First-principles data

DFT (PBEsol) predicts that a neutral Au-on-Ag antisite (next to 3 Ag, 6 Au and 3 In) in Au5Ag4In3 (Cm) (36-atom cell, from the pure elements) has a formation energy of -0.03 eV.
HSE06 hybrid DFT predicts that a neutral vacant Cu site (6-fold site) in Y3Cu9Al2 (C2/m) (28-atom cell, from the pure elements) (remark: doubtful: it includes the strain energy of another functional's geometry) has a formation energy of 0.74 eV.